First-principles data

At the DFT-PBE level, orthorhombic CrWN2 in Pmm2 (-1% uniaxial strain along [010]) shows a density of states within about 0.2 eV of the Fermi energy of 0.637 states/eV per atom, an average electron speed at the Fermi level of 3.284 10⁵ m/s, an energy relative to the unstrained structure of 1.775 meV atom⁻¹ and an applied uniaxial stress (σ > 0 for tension) of -6.213 GPa.
At the revPBE+SOC level, monoclinic Ni3Cu3Sn2 in Pm shows a density of states within about 0.2 eV of the Fermi energy of 0.499 states/eV per atom.
At the DFT-PBE level, a 2D form of WTiSe3Te shows a density of states within about 0.2 eV of the Fermi energy of 0.554 states/eV per atom.
According to BLYP, Fe3Sn in P63/mmc (no spin) has a density of states within about 0.2 eV of the Fermi energy of 3.314 states/eV per atom and a relative energy vs. the run started from ferromagnetic order of 497.1 meV per Fe atom.
At the DFT (LDA) level, a 2D form of TaNbS2Se2 (+0.8% biaxial strain in its plane) shows a density of states within about 0.2 eV of the Fermi energy of 0.530 states/eV per atom, an energy relative to the unstrained structure of 1.299 meV atom⁻¹ and a mean normal membrane stress (tension positive) of 0.883 N/m.
At the MS2 level, a sheet of FeS shows a density of states within about 0.2 eV of the Fermi energy of 0.478 states/eV per atom.
At the DFT (LDA) level, inverse Heusler Mn2CoGe in F-43m (remark: doubtful) shows a density of states within about 0.2 eV of the Fermi energy of 0.870 states/eV per atom, an average electron speed at the Fermi level of 1.223 10⁵ m/s, a spin polarization around the Fermi energy of 90.04 % and a maximum spin magnetic moment on a single atom of 2.602 μB.
According to DFT-r2SCAN, hcp yttrium in P6_3/mmc has a density of states within about 0.2 eV of the Fermi energy of 1.833 states/eV per atom and an average electron speed at the Fermi level of 2.954 10⁵ m/s.